Computed values

hexagonal Co2MoVP4 [P-6m2]
functional: LDA
formation energy: -0.79 eV per atom

TaMo2Si6 [C222]
functional: optB88-vdW
remark: doubtful: it includes the strain energy of another functional's geometry
formation energy: -0.30 eV per atom

HfZrSi2S8 [P422]
functional: PBEsol
formation energy: -0.99 eV per atom

cubic IrInP [F-43m]
functional: PBE
formation energy: 0.02 eV per atom

tetragonal Sn2GeSi [P-4m2]
functional: PBE+D3
formation energy: 0.12 eV per atom

tetragonal MnPtNi6 [P4/mmm]
functional: r2SCAN
remark: doubtful: it includes the strain energy of another functional's geometry
formation energy: -0.13 eV per atom

trigonal W3SnSSe7 [P3m1]
functional: LDA
remark: doubtful: it includes the strain energy of another functional's geometry
formation energy: -0.43 eV per atom

Bi2S3, sheet
functional: PBE
formation energy: -0.35 eV per atom

monoclinic CuCo6Ni [Pm]
functional: PBEsol
formation energy: 0.06 eV per atom

GeSb2S4 [I-4m2]
functional: r2SCAN
remark: doubtful: it includes the strain energy of another functional's geometry
formation energy: -0.15 eV per atom

orthorhombic SnTiO3 [Amm2]
functional: r2SCAN
formation energy: -2.48 eV per atom

rhombohedral Li2Au [R3m]
functional: PW91
formation energy: -0.28 eV per atom